Simulation summary

amorphous InGaZnO4 (cooled at 270 K/ps), O atom (of a hydroxyl; neighbours Zn at 2.05 Å (which has 4 O), In at 2.22 Å (5 O), In at 2.25 Å (6 O); H at 0.966 Å; 0.97 Å from the defect) at interstitial H (charge +1; as a hydroxyl; nearest metals Zn at 2.5 Å, In at 2.8 Å, In at 2.8 Å, Ga at 3.0 Å and In at 3.1 Å), 1 eV broadening, energy scale calibrated to ZnO's measured peak by r²SCAN with a full core hole (remark: not checked against measurements; a learned potential made the glass) → oxygen K-edge photoabsorption cross section at peak 1 of 2 1.29 Mb, oxygen K-edge photoabsorption cross section at peak 2 of 2 0.67 Mb